First-principles data

At the HSE06 on r2SCAN geometries level, an O atom (bonded to 3 In and 1 Zn; 3.82 Å from the defect) at an O vacancy holding one H (charge +1; as H on metal; the missing O was bonded to 1 In, 1 Ga and 2 Zn; nearest metals In at 1.9 Å, Zn at 2.0 Å, Zn at 2.1 Å, Ga at 2.2 Å and Ga at 3.6 Å) in amorphous In-Ga-Zn oxide (In:Ga:Zn = 2:1:1) (remark: such values missed their lab check; a learned potential made the glass) shows a quadrupole coupling C_Q of ¹⁷O of -3.35 MHz.